{"formula": "aqueous conversion of [Zn(C4H4O5)(H2O)5] (octahedral, singlet, ligand bound by 1 carboxyl O, protonated at alcohol O) to [Zn(C4H4O5)(H2O)4] (octahedral, singlet, ligand bound by 2 carboxyl O, protonated at alcohol O)", "case": "balanced by liquid water; ligand, in any protonation state: L-malate", "xc": "ωB97M-V/SMD//B3LYP-D4 with no outer waters", "remark": "not checked against measurements", "ΔG°(25 °C) [kJ mol⁻¹]": 8.8}
{"formula": "Cl_Ni at the (110) twin boundary of MnP-type NiSi", "case": "solute concentration at the boundary of 1 atom/0.68 nm²", "xc": "r²SCAN", "remark": "not checked against measurements; the fracture surfaces are metastable", "Rice-Wang strengthening energy per solute atom (positive = strengthening, negative = embrittling), solute left at its as-cleaved site [eV]": -4.96, "change in work of separation per area, solute retained at the site exposed by cleavage [J/m2]": -1.17, "E(solute at its as-cleaved free-surface site) − E(solute substituted in bulk NiSi) [eV]": -6.14}
{"formula": "oxygen vacancy near the a-Al2O3/a-InGaZnO4 interface", "case": "layer: amorphous InGaZnO4, distance from interface 2: 1.6 Å, bonded atoms: 2 In + 2 Zn, Fermi level: VBM of a-InGaZnO4, reference: O2 molecules", "xc": "HISS", "remark": "one site in one model; includes a wider rearrangement of the stack; not converged with the cell's size; a lower structure may be missing; not checked against measurements", "formation energy of the defect with charge q = +2 [eV]": -2.74}
{"formula": "polar orthorhombic (Pca21) Hf0.5Zr0.5O2 with Ti on 6.25% of the cation sites", "case": "(111) film at -3% biaxial strain, one quasi-random Hf15Zr15Ti2O64 cell, uniform polarization reversal with oxygen crossing the cation planes, through Pbcm", "xc": "r2SCAN+rVV10", "mean distance moved by the anions relative to the cations [Å]": 0.640, "effective charge of an anion over its travel [e]": -2.02}